We ran a calculation of effective masses (r2SCAN on HSE06's structure, without spin-orbit coupling) on InCl$_{2}$ (indium(II) chloride) (Pnna, no. 52) and found that its distance from the electrons' edge to the other spin's is 0.00 eV, its electrons' distance to the next band at their edge is 0.21 eV, its holes' least distance to the next band, among the states near their edge is 0.00 eV, its hole mass in the lightest direction is 2.25 mₑ, its hole mass in the heaviest direction is 39.28 mₑ and its distance from the holes' edge to the other spin's is 0.00 eV.
We ran the Boltzmann equation for a metal (on r2SCAN's electron-phonon coupling, with PBEsol's spin-orbit correction) on Sc6Bi5Te (C2/m) and found that its mean free path of electrons at 300 K in r2SCAN, with any correction for spin-orbit coupling is 12.5 nm, its phonon-limited resistivity at 300 K in r2SCAN, with any correction for spin-orbit coupling is 26.06 μΩ cm, its resistivity at 300 K of a square wire 8 nm wide in r2SCAN, with any correction for spin-orbit coupling is 66.0 μΩ cm, its Drude lifetime of the electrons at 300 K is 22.5 fs, its ratio of the highest to the lowest resistivity by direction in r2SCAN, with any correction for spin-orbit coupling is 1.05 and its phonon-limited resistivity at 300 K along the best direction in r2SCAN, with any correction for spin-orbit coupling is 25.36 μΩ cm.
When the (001) surface of SbTe3 (P4/mmm) is calculated with r2SCAN+rVV10, the surface energy is 0.3 J/m².
When TlHgLi$_{2}$ (001) (P4/mmm, no. 123) is calculated with r2SCAN+rVV10, the surface energy is 0.7 J/m².
We ran r2SCAN meta-GGA on beta-LaSc3(BO3)4 (R32) and found that its energy of formation is -3.3 eV per atom.
When AgCsCl$_{4}$ (C2/c, no. 15) is calculated with phonons at Γ and the response to a field (r2SCAN+rVV10), the static permittivity, as AMSET was given it is 6.0 and the polar phonon's effective energy is 13 meV.
We ran Meep, on r2SCAN with the gap of HSE06 on NaLaScSbO6 (Pc) and found that its wire-grid extinction ratio at 193 nm is 9.0 dB and its wire-grid transmittance at 193 nm is 39 %.
We ran r2SCAN meta-GGA on Ho$_{3}$P$_{2}$S (Immm, no. 71) (remark: 4f levels left out) and found that its theoretical band gap is 0.0 eV.
When CuTbS$_{2}$ (P2$_{1}$/c, no. 14) is calculated with r2SCAN meta-GGA, the shear modulus is 46 GPa and the Young's modulus is 117 GPa.
When SnLa$_{3}$S$_{6}$ (Cm, no. 8) is calculated with r2SCAN+rVV10, the theoretical band gap is 0.8 eV.
When Ca2PtZn (Amm2) is calculated with r2SCAN meta-GGA, the bulk modulus is 49 GPa.
We ran anisotropic Eliashberg theory in r2SCAN on CuNiSc (Cmcm, no. 63) and found that its superconducting temperature by anisotropic Eliashberg theory in r2SCAN, with any correction for spin-orbit coupling is 0.0 K.